First-principles data

We ran r²SCAN, from the Fermi surface on Mn2FeNi (P4/mmm) and found that its average plasma frequency ωp is 3.56 eV.
We ran r²SCAN, from the Fermi surface on CsRh3S6 (P-31m) and found that its average plasma frequency ωp is 1.55 eV.
We ran r²SCAN+rVV10, from the Fermi surface on CrP2 (C2/m) and found that its average plasma frequency ωp is 2.19 eV.
We ran r²SCAN, from the Fermi surface on Ti5Ru6Sb3 (R3m) and found that its average plasma frequency ωp is 1.06 eV.
When NbCrSi (P-62m) is calculated with PBE, from the Fermi surface, the average plasma frequency ωp is 1.90 eV.
When Ta2Ni3P3 (Amm2) is calculated with PBEsol, from the Fermi surface, the average plasma frequency ωp is 2.21 eV.
We ran r²SCAN, from the Fermi surface on SbTe2 (P-3m1) and found that its average plasma frequency ωp is 4.42 eV.
We ran r²SCAN+rVV10, from the Fermi surface on Ca2Pd2H5 (P4/mmm) and found that its average plasma frequency ωp is 4.88 eV.
When Ba2RhH4 (I4/mmm) is calculated with r²SCAN+rVV10, from the Fermi surface, the average plasma frequency ωp is 2.66 eV.
We ran r²SCAN+rVV10, from the Fermi surface on Pr2Pt8B (P-6m2) and found that its average plasma frequency ωp is 3.41 eV.
When LaCu4PO (Cmcm) is calculated with PBEsol, from the Fermi surface, the average plasma frequency ωp is 3.66 eV.
When CaAuBi (F-43m) is calculated with r²SCAN, from the Fermi surface, the average plasma frequency ωp is 1.76 eV.
When YHg2 (P6/mmm) is calculated with r²SCAN+rVV10, from the Fermi surface, the average plasma frequency ωp is 5.33 eV.
When Zr5Sb4 (P6_3/mcm) is calculated with r²SCAN+rVV10, from the Fermi surface, the average plasma frequency ωp is 3.08 eV.
We ran r²SCAN+rVV10, from the Fermi surface on 1H-CaAlSi (P-6m2) and found that its average plasma frequency ωp is 4.36 eV.
We ran r²SCAN, from the Fermi surface on ThMn2Al3 (P6/mmm) and found that its average plasma frequency ωp is 4.16 eV.
When InNb6Se2S6 (P-3) is calculated with r²SCAN+rVV10, from the Fermi surface, the average plasma frequency ωp is 2.49 eV.
When K2CaCu3Sb3 (P63/mcm) is calculated with r²SCAN, from the Fermi surface, the average plasma frequency ωp is 3.80 eV.
We ran r²SCAN, from the Fermi surface on Fe2CuGe (F-43m) and found that its average plasma frequency ωp is 2.95 eV.
When La2Cu2Br (P-6m2) is calculated with r²SCAN+rVV10, from the Fermi surface, the average plasma frequency ωp is 2.59 eV.
When Mo3Re (Fm-3m) is calculated with r²SCAN, from the Fermi surface, the average plasma frequency ωp is 8.56 eV.
When Pr2Os3Rh3B4 (P6/mmm) is calculated with r²SCAN+rVV10, from the Fermi surface, the average plasma frequency ωp is 3.32 eV.
We ran r²SCAN, from the Fermi surface on CaW2O6 (R32) and found that its average plasma frequency ωp is 5.41 eV.
We ran r²SCAN, from the Fermi surface on ThMn2Al5 (Immm) and found that its average plasma frequency ωp is 3.92 eV.